Calculated properties

With r²SCAN+D3(BJ), we obtain for In4Ga2Te3Se3 (P3m1) a hole mass (harmonic mean over directions) of 0.189 m_e.

With GGA-PBEsol, we obtain for YSc3In2N6 (Amm2) (remark: doubtful: two programs disagree under PBEsol) a hole mass (harmonic mean over directions) of 0.753 m_e.

Calculations on LiTiNO (Pmmn) with GGA-PBEsol yield a hole mass (harmonic mean over directions) of 0.368 m_e, a shear modulus (Hill average) of 111.7 GPa, a Young's modulus (Hill average) of 270.0 GPa, a Poisson's ratio (Hill average) of 0.208 and a longitudinal speed of sound in a polycrystal of 8.790 km/s.

Calculations on ordered RbZn0.5Hg0.5F3 (Fm-3m) with rMS-RPBEl (remark: doubtful) yield a hole mass (harmonic mean over directions) of 1.003 m_e.